Simulation summary

Crystal & Symmetry & System & Functional & Remark & Result & experimental value \\
\hline
4H-SiC & P63mc & F on C's site next to a vacancy of Si, on the hexagonal site of C and the quasi-cubic site of Si, net spin 0 μB at charge -1 and 1 μB at charge -2, in a metastable form at charge -2 & HISS & this method missed its lab check & ε(2−/−) − E$_v$ 3.09 eV; E$_c$ − ε(2−/−) 0.59 eV & - \\
HfO2 & Pca21 & interstitial C & G₀W₀@r2SCAN + r2SCAN relaxation energies & a lower state may be missing; the host's gap may be too narrow; not converged with the cell's size; not checked against measurements & ε(−/0) − E$_v$ 3.86 eV; ε(2−/−) − E$_v$ 3.96 eV & - \\
low-density a-InGaZnO$_4$ (4.75 g/cm³) with interstitial O & - & site of a peroxide dumbbell at defect charge 0, one O lying 1.92 Å from Zn and 2.20 Å from In, its partner 2.14 and 2.31 Å from two In atoms & HSE06 & a learned potential made the glass; not checked against measurements, and a related check on crystals missed; one site in one model; includes a lasting rearrangement of the glass & ε(2−/0) − E$_v$ 2.00 eV & - \\
Sc on Mo's site in free-standing monolayer 2H-MoTe2 & - & - & HSE06 & such values missed their lab check & ε(2−/−) − E$_v$ 1.40 eV; E$_c$ − ε(2−/−) 0.17 eV; Fermi-level position of the -1/-2 charge-state transition, with the vacuum level as zero -3.82 eV & - \\
O$_2$_S substitutional complex in monolayer 1T-ZrS$_2$ without substrate & - & - & dielectric-dependent range-separated hybrid r2SCAN & the defect holds the carrier little better than the perfect sheet does; the same atoms are lower as another defect; such values missed their lab check & ε(0/2+) − E$_v$ 0.40 eV; E$_c$ − ε(0/2+) 2.46 eV; Fermi-level position of the +2/0 charge-state transition, with the vacuum level as zero -7.11 eV & - \\
H on Se's site in free-standing monolayer PdSe2 (pentagonal) & - & - & dielectric-dependent range-separated hybrid r2SCAN & such values missed their lab check & ε(0/+) − E$_v$ 1.10 eV; E$_c$ − ε(0/+) 1.70 eV; Fermi-level position of the +1/0 charge-state transition, with the vacuum level as zero -5.20 eV; ε(−/0) − E$_v$ 1.50 eV; E$_c$ − ε(−/0) 1.30 eV; Fermi-level position of the 0/-1 charge-state transition, with the vacuum level as zero -4.80 eV & - \\
GaN & - & O-for-N substitution next to a F-for-N substitution, lowest-energy configuration for each charge state & HSE06 & the pair may not be bound; its two charges lie on unlike sites or axes; not checked against measurements & ε(+/3+) − E$_v$ 2.05 eV; pressure dependence of the (+3/+1) level above E$_V$, d(E$_T$ − E$_V$)/dP -9 meV/GPa; d(E$_C$ − E$_T$)/dp, +3/+1 level 47 meV/GPa & - \\
cubic O$_3$Sc$_2$ & Ia$\bar{3}$ & W-for-Sc substitution, Wyckoff 8a site, 6-fold coordinated by O, mean neighbour distance 2.12 Å & HSE06 & spin-orbit coupling matters here, and is left out; less sure for a partly filled d or f shell; the host's gap may be too narrow & ε(−/0) − E$_v$ 5.47 eV; E$_c$ − ε(−/0) 0.24 eV & - \\
O$_6$Pb$_2$TiZr & R3m & interstitial W & HSE06 & a lower state may be missing; spin-orbit coupling matters here, and is left out; less sure for a partly filled d or f shell; a charge may not be stable; the host's gap is unsure; this method missed its lab check & ε(3+/4+) − E$_v$ 2.42 eV; E$_c$ − ε(3+/4+) 1.51 eV; ε(2+/3+) − E$_v$ 2.58 eV; E$_c$ − ε(2+/3+) 1.35 eV; ε(+/2+) − E$_v$ 2.76 eV; E$_c$ − ε(+/2+) 1.17 eV & - \\
added Co atom in a-TiO$_2$ & - & mean over the most stable site of each cell & r²SCAN & not checked against measurements; a learned potential made the glass & ε(2+/3+) − E$_v$ 1.13 eV & - \\
alpha-Al$_2$O$_3$ & R$\bar{3}$c & vacancy on the Al sublattice, spin-polarized, total moment 2 μB at charge state +1 and 3 μB at charge state 0, not the lowest-energy structure but a metastable one at charge state +1 & HISS & may be a broken-symmetry spin state; the spin is unsure; this method missed its lab check & ε(0/+) − E$_v$ 1.48 eV; E$_c$ − ε(0/+) 7.96 eV & - \\
Si & - & interstitial Cu & r2SCAN with HSE06 band edges & a lower state may be missing; less sure for a partly filled d or f shell; may be too deep; only probably shallow & ε(0/+) − E$_v$ 1.05 eV; E$_c$ − ε(0/+) 0.09 eV & Si (Fd-3m): defect level below the conduction band = 0.15 eV (for Cu, donor, interstitial Cu) \\
C & Fd$\bar{3}$m & native C interstitial next to a substitutional N impurity, lowest-energy configuration for each charge state & r²SCAN & - & ε(−/0) − E$_v$ 3.49 eV; pressure dependence of the (0/-1) level above E$_V$, d(E$_T$ − E$_V$)/dP 1 meV/GPa; d(E$_C$ − E$_T$)/dp, 0/-1 level 4 meV/GPa & - \\
added Cu atom in a-Al$_2$SiO$_5$ & - & mean over the most stable site of each cell & DD-PBE0 on r2SCAN geometries & not checked against measurements; a learned potential made the glass & ε(+/2+) − E$_v$ 3.02 eV; ε(−/+) − E$_v$ 5.73 eV & - \\
Bi on Se's site in free-standing monolayer InSe & - & - & HSE06 & such values missed their lab check & ε(0/+) − E$_v$ 0.17 eV; E$_c$ − ε(0/+) 2.10 eV; Fermi-level position of the +1/0 charge-state transition, with the vacuum level as zero -6.27 eV; ε(−/0) − E$_v$ 0.97 eV; E$_c$ − ε(−/0) 1.29 eV; Fermi-level position of the 0/-1 charge-state transition, with the vacuum level as zero -5.46 eV & - \\
1T-HfS2 & P-3m1 & interstitial Mo & HSE06 & a lower state may be missing; a less sure level; may be too deep; less sure for a partly filled d or f shell; this method missed its lab check & ε(+/2+) − E$_v$ 1.68 eV; E$_c$ − ε(+/2+) 0.16 eV & - \\